## Cl-substituted a-HfO2 that started with 6.7 OH per nm², with 6.7 Cl per nm² replacing OH, recoil ejection of HfCl from the surface, kick along the outward normal to the group HfCl as a whole with ligands that it shared with its neighbours, which has 3 Hf-O, 3 Hf-Cl and 1 Cl-Hf bonds to the surface and whose Hf lies 3.66 Å below the highest atom, 1.19 nm² cell at 0 K, one trajectory after a recoil of 15.38 eV, the departing fragment being the kicked atoms with any ligands that hung on them, less any that have broken away
r2SCAN molecular dynamics results
remark: may be off, as the trajectory didn't conserve energy well; a learned potential made the glass
drag-back force on the escaping fragment at 179.74 fs: 0.94 eV/Å
drag-back force on the escaping fragment at 227.74 fs: 2.72 eV/Å
drag-back force on the escaping fragment at 296.69 fs: -1.37 eV/Å
drag-back force on the escaping fragment at 376.18 fs: -1.66 eV/Å
drag-back force on the escaping fragment at 436.18 fs: 1.64 eV/Å
drag-back force on the escaping fragment at 505.14 fs: -0.59 eV/Å